Calculated properties

crystal; space group; case; method; remark; result
MgGeP2O8; C2/m, No. 12; -; revTPSS; -; calculated bandgap energy 3.89 eV
tantalum selenide Ta2Se; P4/nmm, No. 129; +2% biaxial strain in the (001) plane; r²SCAN+D3(BJ); -; out-of-plane strain normal to (001) -1.328 %
MgPbSn2Te4; P2/m; -; AK13; doubtful; hole effective mass mh* harmonically averaged over directions 0.079 mₑ
barium iridium phosphide BaIr2P2; I4/mmm, No. 139; -; WC; -; density of electronic states g(E) within roughly 0.2 eV on either side of the Fermi level 0.526 states/eV per atom